DFT results

PtPdGe(100) slab [P4/nmm], 9.6-Å-thick slab by MS-B86bl → work function 4.74 eV
Al2Ni6Y3 [Im-3m], Hf substituting for Y (Hf_Y), 1 in every 12 substituted by r²SCAN → lattice constant a 8.849 angstrom, average nearest-neighbor distance at the 12-coordinate dopant site 2.887 angstrom, ΔV/V (per-atom volumes) -1.095 %
Ga5Mn2 [P4/mbm], Ni substituting for Mn (Ni_Mn), 1 in every 12 substituted by PET-OMat-S (machine-learned potential) → substitution energy 0.15 eV
MnCsBr3(10-10) slab [P63/mmc], 19.6-Å-thick slab by r2SCAN+rVV10 (remark: not the ground state) → electron affinity 2.70 eV
Zn7Cu4La3 [C2/m], neutral Cu vacancy (V_Cu) (9-fold site), 28 atoms per supercell by r²SCAN → DOS near EF (about ±0.4 eV) 0.559 states/eV per atom
GaIn3PSb3(11-20) slab [R3m], 6.6-Å-thick slab by GGA-PBEsol → surface energy 0.49 J m⁻²
Au2KRb3Sb2 [Pm], Sr substituting for Rb (Sr_Rb) (site 1 of 3), 1 in every 12 substituted by HSE → calculated max. energy gap near EF 1.405 eV, calculated gap between the highest occupied and lowest unoccupied levels 0.000 eV
Al6WNb(010) slab [C2/m], 3.9-Å-thick slab by r²SCAN → ⟨dNN⟩ 2.604 angstrom, film thickness (nucleus to nucleus) 2.000 angstrom, shortest interatomic distance 2.548 angstrom
Sn2IrZr6 [P-62m], Ga substituting for Sn (Ga_Sn), 1 in every 6 substituted by SevenNet-0 (machine-learned potential) → substitution energy 0.05 eV
Zn7Pd2Zr3 [C2/m], neutral Zr vacancy (V_Zr) (20-fold site), 36-atom cell, chemical potentials of the pure elements by HSE (remark: doubtful: it includes the strain energy of another functional's geometry) → energy of formation 3.75 eV
FeCo7 [P-6m2] by r²SCAN → DOS near EF (about ±0.4 eV) 0.798 states/eV per atom, spin polarization near the Fermi level -68.28 %, largest local magnetic moment (spin contribution) 2.811 μB
Sn2GeTe3Se [Cm] by HSE → V/N 30.2 Å3/atom
MoTiSi [Pnma] by HSE → DOS near EF (about ±0.4 eV) 0.366 states/eV per atom
Hf2CoAl8 [P4/mmm], Zr substituting for Hf, 1 in 8 by GGA-PBEsol → lattice constant a 4.070 angstrom, length of lattice vector c 10.66 angstrom, average nearest-neighbor distance at the 12-coordinate dopant site 2.878 angstrom, ΔV/V (per-atom volumes) 0.140 %
In7AlP4As4 [Cm], Sb substituting for P (site 2 of 4), 1 in 12 by MACE-MPA-0 (machine-learned potential) → substitution energy 0.38 eV
WTl2Cl4Br2(110) slab [C2/m], 11.4-Å-thick slab by rev-vdW-DF2 → DOS near EF (about ±0.2 eV) 1.144 states/eV per atom
Al2GaP3(110) slab [C2221], 15.5-Å-thick slab by HSE → calculated energy band gap 1.57 eV
Al6Ga4PdAgLi6 [P-62m] by AM05 (remark: doubtful: it includes the strain energy of another functional's geometry) → heat of formation -0.29 eV atom⁻¹
NbZr2CN2(11-20) slab [P-3m1], 9.6-Å-thick slab by r²SCAN → DOS near EF (about ±0.2 eV) 0.320 states/eV per atom
In2HgS4 [I41/amd] by r²SCAN → lattice constant a 7.737 angstrom, length of lattice vector c 10.94 angstrom
CdCu2SiS4 [Pmn21], Ga substituting for Cd (Ga_Cd), 1 in every 4 substituted by r2SCAN+D3(BJ) → calculated max. energy gap near EF 0.499 eV, calculated gap between the highest occupied and lowest unoccupied levels 0.128 eV [experiment: undoped CdCu2SiS4 (orthorhombic, Pmn21): band gap 2.45 eV]
L12 Ni3Ge, Rh substituting for Ge (Rh_Ge), 1 in every 8 substituted by optPBE-vdW (remark: doubtful: it includes the strain energy of another functional's geometry) → substitution energy 1.78 eV
W3Ti(110) slab [Fm-3m], 4.4-Å-thick slab by r²SCAN → surface energy 3.04 J m⁻²
Sr2RaF6 [I4/mmm] by HSE → V/N 18.1 Å3/atom
Ta3Ti3Si4 [C2] by r²SCAN → lattice constant a 9.414 angstrom, unit-cell edge length b 9.458 angstrom, length of lattice vector c 3.438 angstrom
PtLaBN(100) slab [P4/nmm], 9.5-Å-thick slab by HSE (remark: doubtful) → DOS near EF (about ±0.2 eV) 0.331 states/eV per atom
Ni2Co3O8 [C2/m] by GGA-PBEsol (remark: without LO-TO splitting) → highest-frequency Γ mode without LO–TO splitting 682 cm⁻¹
Bi6PbPtI12 [R-3], Se substituting for I (Se_I) (2-fold site), 1 in every 24 substituted by r²SCAN (remark: doubtful: it includes the strain energy of another functional's geometry) → substitution energy 0.76 eV
CoCNO2H5Cl2 [C2/c], neutral N vacancy (V_N), 48-atom cell, chemical potentials of the pure elements by r2SCAN+rVV10 (remark: doubtful) → energy of formation 3.96 eV
CsYZnTe3 [Cmcm], Hf substituting for Y, 1 in 6 by r²SCAN → net spin magnetic moment per cell 1 μB, largest local magnetic moment (spin contribution) 0.574 μB
cubic CaSiO3 perovskite, Y substituting for Ca (Y_Ca), 12.5% Y-doped by r2SCAN+D3(BJ)-ATM (remark: doubtful) → net spin magnetic moment per cell 0.111 μB, largest local magnetic moment (spin contribution) 0.025 μB
Bi2Sb4SeTe8 [P3m1], neutral Bi vacancy (V_Bi) (site 1 of 2), 45-atom cell, chemical potentials of the pure elements by MACE-MPA-0+D3(BJ) (machine-learned potential) → energy of formation 1.70 eV